| Compound | Space group | Case | Method | Result |
|---|---|---|---|---|
| Co<sub>3</sub>Cu<sub>3</sub>Sn<sub>2</sub> | Pmmm, No. 47 | - | DFT-PBEsol | calculated energy band gap 0.00 eV |
| La<sub>4</sub>NiGa<sub>3</sub> | Pmm2, No. 25 | neutral La antisite on the Ni site, 32-atom cell | DFT-r2SCAN | mean density of states in a window of roughly ±0.4 eV centred on E<sub>F</sub> 0.851 states/eV per atom |